compound	system	method	remark	result
thermal ALD, Ni(EtCp)2/O3, Ni on Ni(111)	doses: 10 Pa for 2 s then 100 Pa for 10 s, with 5 s purges	a mean-field microkinetic model on optB88-vdW//rev-vdW-DF2 (worse than guessing on published processes)	this model missed its lab check; the growth of metal is probably false, as such processes give oxides; the model has no sink for the precursor's carbon, so any that stays limits growth; saturation is unsure, as dense layers rebuild the surface; no growth of Ni, with solid NiO favoured; that may be false, as this functional puts deposition too far uphill	net Ni growth per cycle at 100 °C 0.00 atoms/nm²
thermal NiSi2 ALD on Si-terminated NiSi2(111) with the amidinate precursor Ni(Me-amd)2 followed in turn by the co-reactants SiHCl3 and H2	doses: 10 Pa for 2 s then 100 Pa for 10 s then 100 Pa for 10 s, with 5 s purges, Me-amd: N,N'-dimethylacetamidinate	a mean-field microkinetic model on optB88-vdW//rev-vdW-DF2 (worse than guessing on published processes)	this model missed its lab check; growth from the precursor alone may be false; the precursor already loosens a ligand as it lands; the model has no sink for the precursor's carbon, so any that stays limits growth; saturation is unsure, as dense layers rebuild the surface; no growth of NiSi2, with solid Si3N4 favoured; that may be false, as this functional puts deposition too far uphill; not yet steady	net Ni growth per cycle at 100 °C 0.0081 atoms/nm²; net Si growth per cycle at 100 °C 0.00 atoms/nm²
NiSi deposited by thermal ALD on Ni/Si-terminated NiSi(010) (axes b < a < c), NiCl2 then SiH2Cl2	doses: 10 Pa for 2 s then 100 Pa for 10 s, with 5 s purges	a mean-field microkinetic model on rev-vdW-DF2 (worse than guessing on published processes)	this model missed its lab check; growth may be false or begin too cold, as the functionals may put it too far downhill; growth from the precursor alone may be false; some by-products' volatility is assumed; saturation is unsure, as dense layers rebuild the surface; unlimited, CVD-like growth from an endless supply of gas, off the film's composition; the amount may depend on the film's assumed reach	net Ni growth per cycle at 400 °C 56 atoms/nm²; net Si growth per cycle at 400 °C 110 atoms/nm²